Calculated properties

According to r²SCAN molecular dynamics, a struck Te lattice atom in Sb$_2$Te$_3$ (tetradymite structure, bonded to 6 Sb, 140-atom cell at 0 K, at r2SCAN+rVV10's lattice, kicked along [-0.35 1 -0.65 0.03], 36° from pointing at a bonded neighbour, on a line that passes 0.9 Å from the Te atom 4.2 Å ahead, one trajectory after a recoil of 10.9 eV) has an excess potential energy over the defect-free crystal at t = 80.47 fs of 5.90 eV, an excess potential energy over the defect-free crystal at t = 115.93 fs of 5.79 eV, an excess potential energy over the defect-free crystal at t = 175.35 fs of 7.58 eV, an excess potential energy over the defect-free crystal at t = 265.35 fs of 7.73 eV, an excess potential energy over the defect-free crystal at t = 392.85 fs of 5.23 eV and an excess potential energy over the defect-free crystal at t = 587.85 fs of 5.02 eV.